DFT results

[ωB97M-V/SMD//B3LYP-D4] aqueous SiF3-CH2Cl, before any attack on the bond shown by the dash: Wiberg bond order (WBO) of the silicon–carbon bond to the leaving group = 0.79, IAO charge on the central Si atom = 2.05 e, IAO atomic charge on the departing C atom = -0.74 e, highest occupied orbital eigenvalue εH = -10.982 eV, orbital energy of the possibly diffuse LUMO = 0.778 eV
[r²SCAN on HSE06 geometries] tetragonal GeO2, As dopant on a Ge site, charge 0, spin 1/2, about D2h symmetry, nucleus: O with 2 Ge at 1.87 to 1.91 Å and 1 As at 1.93 Å, 1.93 Å from the atom with the most spin, mean of 4 alike (remark: this charge is never the stable one): eQV_zz/h at the ¹⁷O nucleus = 8.21 MHz, N↑ − N↓ in the atom's Voronoi cell = 0.088 electrons
[HSE06 ΔSCF on r²SCAN geometries] amorphous In-Ga-Zn oxide (In:Ga:Zn = 5:1:3), random atom, defect-free (remark: not checked against measurements; a learned potential made the glass): mean shift in Ga 2p core-electron binding energy (ΔCEBE) across 12 sites, measured from the gallium average in the defect-free film = -0.08 eV, Eb(Ga 2p, lowest of 12 sites) − Eb(Ga 2p, defect-free film mean) = -0.53 eV, maximum ΔEB(Ga 2p) over 12 sites, referenced to the mean for Ga in the defect-free film = 0.35 eV, dispersion (1 s.d.) of gallium 2p core-level shifts among 12 sites = 0.26 eV, mean shift in In 3d core-electron binding energy (ΔCEBE) across 12 sites, measured from the indium average in the defect-free film = -0.05 eV, Eb(In 3d, lowest of 12 sites) − Eb(In 3d, defect-free film mean) = -0.39 eV
[transition-state theory with Eckart tunneling on PBE0-D3(BJ)//ωB97X-D3(BJ)] gas-phase abstraction Mo((CH3)3CN)2(N(CH3)2)2 + OH → Mo(CH3C(CH2)(CH3)N)((CH3)3CN)(N(CH3)2)2 + H2O (remark: not checked against measurements; overstated, as the saddle lies below the reactants): log10 of the bimolecular rate constant in cm³/(molecule·s) at 100 °C (high-pressure limit) = -10.4, log10 of the bimolecular rate constant in cm³/(molecule·s) at 200 °C (high-pressure limit) = -11.1, log10 of the bimolecular rate constant in cm³/(molecule·s) at 300 °C (high-pressure limit) = -11.5, log10 of the bimolecular rate constant in cm³/(molecule·s) at 400 °C (high-pressure limit) = -11.8
[r²SCAN-D4//ωB97X-D3(BJ)] vapor-phase ligand metathesis of WBr5 with AlCl3 giving WBr4Cl and AlBrCl2 (remark: not checked against measurements; strong spin-orbit coupling is left out): molar reaction enthalpy ΔrH at T = 298 K = 1.0 kJ/mol
[DD-PBE0 on r²SCAN geometries] an extra Pt atom in organosilicate glass (SiCOH) with CH2 as a quarter of its bridges, charge -1, Fermi level at mid-gap, mean over cells' lowest sites (remark: not checked against measurements; the glass is a bond-switching model): dissolution energy with respect to a free Pt atom = -0.06 eV
[harmonic transition-state theory on optB88-vdW//rev-vdW-DF2] reaction Ir(CH2CHCHCH2)(Cp)* → Ir(cyclo[CCHCHCHCH])(CH2CHCHCH2)* + H* on Ir(111) precovered with 5.6 CO per nm², surface cell area 1.61 nm² (remark: the same calculation in rev-vdW-DF2 missed its lab check on clean surfaces' barriers; the barrier may be too low, as DFT didn't follow the whole path; any barrier to entering the layer is left out; may be too fast, as any rise to the separated fragments isn't counted): log10(reaction probability per collision from the gas) at 300 °C, site blocking by the layer ignored = 0.0
[LDA] monoclinic (P21/c) Hf0.5Zr0.5O2 with Eu on 12.5% of the cation sites and compensating vacancies on 3.12% of the O sites, stress-free, one quasi-random Hf14Zr14Eu4O62 cell: average clamped static dielectric constant = 18.4, lowest principal clamped static permittivity ε^S = 15.7, middle eigenvalue of the static dielectric tensor at fixed strain = 18.9, greatest principal value of the static relative permittivity tensor at zero strain change = 20.5
[LAK on r²SCAN geometries] amorphous In-Zn mixed oxide with a molar In-to-Zn ratio of 5:1, Zn atom (bonded to 4 O; 3.05 Å from the defect) at an O vacancy (charge +2; the missing O was bonded to 3 In; nearest metals In at 2.1 Å, In at 2.1 Å, In at 2.7 Å, Zn at 3.0 Å and In at 3.8 Å) (remark: such values missed their lab check; a learned potential made the glass): electric quadrupole interaction constant C_Q(⁶⁷Zn) = -22.9 MHz
[RPBE//r²SCAN+rVV10] β-Si3N4(10-10) with surface group densities of 4.5 nm⁻² for NH2 and 4.5 nm⁻² for NH, etch step (*N)3SiF + HF(g) + NH3(g) → (*N)2SiF2 + *NH + NH3(g) (HF breaking the Si-N back bond, with NH3 as the proton's relay), 1.32 nm² surface cell (remark: not checked against measurements; a better way to the gas may need less): desorption energy of the gas-phase product = 0.06 eV
[PBE0-D3(BJ)//ωB97X-D3(BJ)] vapor-phase ligand metathesis of SnHCl3 with SiH4 giving SnH2Cl2 and SiH3Cl (remark: not checked against measurements): molar reaction enthalpy ΔrH at T = 298 K = -8.4 kJ/mol
[DD-PBE0 on HSE06 geometries] Ge-I, vacancy neighboring an interstitial H atom, at the measured lattice, charge 0, spin 1/2, about Cs symmetry, nucleus: Ge with 4 Ge at 2.45 Å, 4.14 Å from the atom with the most spin (remark: probably depends on the cell's size; sensitive to the k-mesh; rough, as it's sensitive to the k-mesh; the isotropic part lacks core polarization): a_iso(⁷³Ge) = -5.48 MHz, ⁷³Ge anisotropic hf coupling A_aniso (A∥ = A_iso + 2A_aniso) = -1.85 MHz